crystal & space group & system & method & remark & result \\
\hline
(001) intermetallic WMo2 surface & Fmmm & film thickness 6.7 Å & PBE & - & electronic DOS in a window of about ±0.2 eV centered on the Fermi energy 0.939 states/eV per atom \\
(100) C49 TiSi2 surface & Cmcm & film thickness 5.3 Å & PBEsol & - & electronic DOS in a window of about ±0.2 eV centered on the Fermi energy 0.822 states/eV per atom \\
YCuAs2 & P4/nmm & (100) surface, 5.8 Å film & r2SCAN & doubtful & electronic DOS in a window of about ±0.2 eV centered on the Fermi energy 0.382 states/eV per atom \\
(001) rock-salt CdO surface & - & film thickness 11.8 Å & PBEsol & - & electronic DOS in a window of about ±0.2 eV centered on the Fermi energy 0.059 states/eV per atom \\
orthorhombic PtSi & Pnma & - & PBEsol & - & electronic DOS in a window of about ±0.2 eV centered on the Fermi energy 0.235 states/eV per atom \\
(111) AuCu3-type YIn3 surface & - & film thickness 10.5 Å & PBEsol & doubtful & electronic DOS in a window of about ±0.2 eV centered on the Fermi energy 0.509 states/eV per atom \\
TiNiSi2 (titanium nickel silicide) & Pmn2_1 & (100) surface, film thickness 5.7 Å & PBEsol & - & electronic DOS in a window of about ±0.2 eV centered on the Fermi energy 0.721 states/eV per atom \\
intermetallic TiRu2Cu & P4/mmm & - & PW91 & - & electronic DOS in a window of about ±0.2 eV centered on the Fermi energy 1.131 states/eV per atom; average vF 3.351 10⁵ m/s \\
(111) B32 LiZn surface & - & film thickness 14.2 Å & PBE & - & electronic DOS in a window of about ±0.2 eV centered on the Fermi energy 0.339 states/eV per atom \\
ordered W0.5Mo0.5 & - & film, in (001) orientation,, approx. thickness: 13 Å, orientation: {110} (parent cubic basis), substitution: Re for outermost Mo & PBEsol & doubtful: the average over energy may be far from the value at the Fermi level itself, and can even change the other way & electronic DOS in a window of about ±0.2 eV centered on the Fermi energy 0.712 states/eV per atom \\
TiSi (titanium silicide) & Fm-3m & - & PBEsol & - & electronic DOS in a window of about ±0.2 eV centered on the Fermi energy 0.301 states/eV per atom; average vF 3.510 10⁵ m/s \\
(111) Au surface & Im-3m & film thickness 17.8 Å & PBEsol & - & electronic DOS in a window of about ±0.2 eV centered on the Fermi energy 0.306 states/eV per atom \\